DFT results

wurtzite Al0.67Sc0.33N with Be on 4.17% of the cation sites and O on 4.17% of the anion sites, stress-free, one quasi-random Al30Sc16Be2N46O2 cell, lowest unconstrained path found for polarization reversal in 48 formula units | r²SCAN+rVV10 (remark: not checked against measurements) | activation barrier for ferroelectric switching: 57.5 meV per formula unit
polar orthorhombic (Pca21) ZrO2 with Ca on 3.12% of the cation sites and compensating vacancies on 1.56% of the O sites, (001) film at 0% biaxial strain, one quasi-random Zr31CaO63 cell, uniform polarization reversal with oxygen crossing the cation planes, through Pbcm | DFT (LDA) (remark: not checked against measurements) | activation barrier for ferroelectric switching: 136.0 meV per formula unit | ΔE(reversed − initial), same dopant site occupancy: -0.1 meV per formula unit | half of the polarisation reversal 2P_s along the c-axis: 65.4 μC/cm2
Be-doped wurtzite ZnO with Be on 33.3% of cation sites, stress-free, one quasi-random Zn32Be16O48 cell, uniform polarization reversal through the layered hexagonal structure | HSE06 on r²SCAN+rVV10 geometries (remark: not checked against measurements) | activation barrier for ferroelectric switching: 203.3 meV per formula unit
polar orthorhombic (Pca21) Hf0.5Zr0.5O2 with Al on 6.25% of the cation sites, Ge on 3.12% of the cation sites and compensating vacancies on 1.56% of the O sites, stress-free, one quasi-random Zr15Hf14Al2GeO63 cell, uniform polarization reversal with the polar and spacer layers swapping roles | r²SCAN+rVV10 (remark: not checked against measurements) | activation barrier for ferroelectric switching: 28.6 meV per formula unit | ΔE(reversed − initial), same dopant site occupancy: 19.8 meV per formula unit | half of the polarisation reversal 2P_s along the c-axis: 36.1 μC/cm2